{"formula": "TaTi2SnS8", "sg": "P2/m", "xc": "BEEF-vdW", "atomic volume [A^3/atom]": 22}
{"formula": "Pt₂Ni₃", "sg": "Pm", "xc": "r²SCAN", "atomic volume [A^3/atom]": 13}
{"formula": "NaLiV₂S₄", "sg": "P3̄m1", "xc": "MACE-MPA-0 (machine-learned potential)", "atomic volume [A^3/atom]": 16}
{"formula": "Co2Ag2CuRu", "sg": "C2/m", "xc": "MACE-MPA-0 (machine-learned potential)", "atomic volume [A^3/atom]": 14}
{"formula": "YP₅", "sg": "P2₁/m", "xc": "GAM", "atomic volume [A^3/atom]": 21}
{"formula": "Zr₂PtSi₂", "sg": "P4/mbm", "xc": "r²SCAN", "atomic volume [A^3/atom]": 17}
{"formula": "W₅Sn", "sg": "Cmmm", "xc": "PET-MAD-S 1.6 (machine-learned potential)", "atomic volume [A^3/atom]": 16}
{"formula": "Pb₆Te₃Se₂S", "sg": "Pmm2", "xc": "r²SCAN", "atomic volume [A^3/atom]": 32}
{"formula": "SrAl2S4", "sg": "I422", "xc": "r²SCAN", "atomic volume [A^3/atom]": 24}
{"formula": "MgCdSeTe", "sg": "Cc", "xc": "PET-MAD-S 1.6 (machine-learned potential)", "atomic volume [A^3/atom]": 31}
{"formula": "CoGa2", "sg": "Fm-3m", "xc": "PBEsol", "atomic volume [A^3/atom]": 15}
{"formula": "GeAs₂Te₄", "sg": "C2/m", "xc": "rev-vdW-DF2", "atomic volume [A^3/atom]": 28}